Simulation summary

crystal & space group & case & theory & result \\
\hline
Zr2GePTe2 & P-4m2 & on the lattice of Zr2GeAsTe2 & MS-PBEl & theoretical E$_g$ 0.00 eV \\
copper mercury aluminum telluride CuHg$_2$AlTe$_4$ & Pmn2$_1$ & -3% axial strain in the [100] direction & PBEsol0 & theoretical minimum direct energy gap 1.412 eV; median optical transition energy 4.899 eV \\